DFT results

crystal	case	method	remark	result
bare Mo(110)	Cl atom (bonded to 3 Mo of the surface) of the adsorbed product of the step BCl3 → BCl2* + Cl*, coverage 0.89 per nm²	RPBE ΔSCF on r²SCAN+rVV10 geometries	its lab check passed, but had no case like this; the product may have lower forms	Cl 2p3/2 binding energy (referenced to the Fermi level, calibrated to one measured line) 199.44 eV
amorphous SiO2 with 4.1 OH per nm²	Cl atom (in ClSi; bonded to Si) of the adsorbed product of the step O-H* + (O)2SiCl2* → (O)3SiCl* + HCl (earlier: SiCl4 binds at O-H and loses Cl as HCl, then the grafted group loses Cl as HCl to another O-H), coverage 0.69 per nm²	HSE06 ΔSCF on r²SCAN+rVV10 geometries	its lab check passed, but had no case like this; one small patch, and a learned potential made the glass; the surface is metastable, as it has a lower form; the product may have lower forms	binding energy E$_{b}$ of the chlorine 2p3/2 level with respect to the vacuum level of the surface without adsorbates (calibrated to one measured line) 205.80 eV
bare Si(100), with buckled dimers (p(2×2))	Cl atom (bonded to Si; one of 2 alike) of intact adsorbed SiCl2, coverage 0.85 per nm²	HSE06 ΔSCF on r²SCAN+rVV10 geometries	its lab check passed, but had no case like this; at best metastable, as a reacted form is lower	binding energy E$_{b}$ of the chlorine 2p3/2 level with respect to the vacuum level of the surface without adsorbates (calibrated to one measured line) 204.38 eV
amorphous Al$_{2}$O$_{3}$ with a surface OH density of 7.2 nm⁻²	Cl atom (bonded to Al; accepting an H bond from O; one of 2 alike) of intact adsorbed AlMeCl2, at a coverage of 0.90/nm²	HSE06 ΔSCF on r²SCAN+rVV10 geometries	its lab check passed, but had no case like this; one small patch, and a learned potential made the glass; the surface is metastable, as it has a lower form	binding energy E$_{b}$ of the chlorine 2p3/2 level with respect to the vacuum level of the surface without adsorbates (calibrated to one measured line) 204.34 eV
bare non-crystalline InGaZnO$_{4}$	Cl atom (bonded to In, and to In of the surface) of intact adsorbed InCl3, at a coverage of 0.86/nm²	r²SCAN ΔSCF on r²SCAN+rVV10 geometries	its lab check passed, but had no case like this; one small patch, and a learned potential made the glass	binding energy E$_{b}$ of the chlorine 2p3/2 level with respect to the vacuum level of the surface without adsorbates (calibrated to one measured line) 204.61 eV
O(2×2)/Ru(0001) surface with hcp-site O at 1/4 ML coverage	Cl atom (in Cl4Si2; bonded to Si, and to Ru of the surface; Cl-Si 2.13 Å, Cl-surface Ru 2.55 Å) of reacted Si2Cl6 (split into Cl4Si2 (on O and Ru) and 2 × Cl (on Ru)), at a coverage of 0.99/nm²	PBEsol ΔSCF on r²SCAN+rVV10 geometries	its lab check passed, but had no case like this; other products may be lower	Cl 2p3/2 binding energy (referenced to the Fermi level, calibrated to one measured line) 199.50 eV
surface-hydroxylated m-HfO$_{2}$($\bar{1}$11) (2.3 OH_t and 2.3 OH_br per nm²)	Cl atom (in Cl3Si; bonded to Si) of the adsorbed product of the step O-H* + SiCl4 → O-SiCl3* + HCl, at a coverage of 0.76/nm²	HSE06 ΔSCF on r²SCAN+rVV10 geometries	its lab check passed, but had no case like this; the product may have lower forms	binding energy E$_{b}$ of the chlorine 2p3/2 level with respect to the vacuum level of the surface without adsorbates (calibrated to one measured line) 203.45 eV
NH$_{2}$/NH-terminated β-Si$_{3}$N$_{4}$(0001) with 6.0 NH$_{2}$ nm⁻² and 6.0 NH nm⁻²	Cl atom (in Cl3H2NTa; bonded to Ta; one of 3 alike) of the adsorbed product of the step N-TaCl4* + NH3 → N-TaCl3(NH2)* + HCl (earlier: TaCl5 binds at N-H and loses Cl as HCl), at a coverage of 0.67/nm²	HSE06 ΔSCF on r²SCAN+rVV10 geometries	its lab check passed, but had no case like this; the product may have lower forms	binding energy E$_{b}$ of the chlorine 2p3/2 level with respect to the vacuum level of the surface without adsorbates (calibrated to one measured line) 202.46 eV